Calculated properties

Within r²SCAN+rVV10, SnTa2Se4 in Imm2 is found to have a density of 8.06 g/cm³, an energy above competing phases of 48 meV/atom, a cohesive energy of 5.18 eV/atom and a states at Fermi level of 0.36 per eV per atom. ordered Mg0.5Cd0.5Te in P-4m2 was studied in r²SCAN+rVV10, where its density equals 4.79 g/cm³, its energy above competing phases equals 3 meV/atom and its cohesive energy equals 2.81 eV/atom. AgMgGaTe3 in Cc was studied in r²SCAN, where its density equals 5.09 g/cm³, its energy above competing phases equals 23 meV/atom and its cohesive energy equals 2.93 eV/atom. Within r²SCAN, BaZn2Ge2 in I4/mmm is found to have a density of 6.35 g/cm³, an energy above competing phases of -32 meV/atom, a cohesive energy of 2.99 eV/atom and a states at Fermi level of 0.16 per eV per atom. Within r²SCAN, Cu2ZnSiTeS3 in Cm is found to have a density of 4.66 g/cm³, an energy above competing phases of 51 meV/atom and a cohesive energy of 3.65 eV/atom. BaGdMo2N5 in P4/mmm was studied in r²SCAN, where its density equals 7.66 g/cm³, its energy above competing phases equals 40 meV/atom, its cohesive energy equals 5.55 eV/atom and its states at Fermi level equals 0.33 per eV per atom. SrRh2Ga5 in Immm was studied in r²SCAN, where its density equals 7.20 g/cm³, its energy above competing phases equals 36 meV/atom, its cohesive energy equals 3.95 eV/atom and its states at Fermi level equals 0.42 per eV per atom. Ru3Sn7 in Im-3m was studied in r²SCAN, where its density equals 9.08 g/cm³, its energy above competing phases equals -53 meV/atom, its cohesive energy equals 4.34 eV/atom and its states at Fermi level equals 0.42 per eV per atom.